[SevenNet-l3i5 (machine-learned potential)] alpha-tungsten, zinc on a lattice site, 1 in 32: substitutional energy = 1.11 eV
[DFT (LDA)] IrLiCs2C6N6 (Fm-3m, #225), potassium replacing cesium, 1 in 4 (remark: doubtful: it includes the strain energy of another functional's geometry): substitutional energy = 0.81 eV